Computed values

| crystal | case | method | remark | ¹⁷O C_Q [MHz] |
|---|---|---|---|---|
| amorphous InGaZnO4 of low density (5.53 g/cm³) | O atom (bonded to 3 In and 1 Zn; 3.44 Å from the defect) at an O vacancy holding one H (charge -1; as H on metal; the missing O was bonded to 1 Ga and 2 Zn; nearest metals Ga at 1.8 Å, Zn at 2.1 Å, Zn at 2.6 Å, In at 2.9 Å and Ga at 3.1 Å) | HSE06 on r2SCAN geometries | such values missed their lab check; a learned potential made the glass; the structure isn't a minimum in HSE06; it may ionize in a larger cell; metals trap two of the electrons, and in HSE06 such forms are almost never as stable as charge +1; includes a lasting rearrangement of the glass | 1.90 |